First-principles data

| compound | symmetry | theory | atomic volume [Å³/atom] |
|---|---|---|---|
| monoclinic MoSe₄Ti | C2/m, no. 12 | r²SCAN+D3(BJ) | 21.1 |